At the DFT (PBEsol) level, InGaAlAs3 [P3m1] shows a single-crystal elastic constant C44 of 26.86 GPa, a ν_VRH of 0.280, a HV (empirical estimate) of 4.962 GPa, a longitudinal wave velocity of the polycrystalline aggregate of 4.678 km/s, a transverse sound velocity vt of the polycrystalline aggregate of 2.586 km/s and a Debye temperature from elastic constants of 295.1 K.

According to PET-OMAD-S (machine-learned potential), TaNbN [P3m1, no. 156] has a single-crystal elastic constant C44 of 73.55 GPa, a ν_VRH of 0.342, a longitudinal wave velocity of the polycrystalline aggregate of 5.490 km/s, a transverse sound velocity vt of the polycrystalline aggregate of 2.691 km/s and a Debye temperature from elastic constants of 380.4 K.

According to PET-OMat-S (machine-learned potential), LiNiGa [P-62m, no. 189] has a single-crystal elastic constant C44 of 17.00 GPa, a ν_VRH of 0.329, a longitudinal wave velocity of the polycrystalline aggregate of 4.670 km/s, a transverse sound velocity vt of the polycrystalline aggregate of 2.357 km/s and a Debye temperature from elastic constants of 336.1 K.

At the MACE-MPA-0+D3(BJ) (machine-learned potential) level, In6P3As2Sb [P3m1, no. 156] shows a single-crystal elastic constant C44 of 17.75 GPa.